LDA gives SrMgZnAuGa2 in C2/m (remark: doubtful: it includes the strain energy of another functional's geometry) an energy of mixing from SrMgZn2Ga2 and SrMgAu2Ga2 in the P-3m1 structure of 0.003 meV/atom.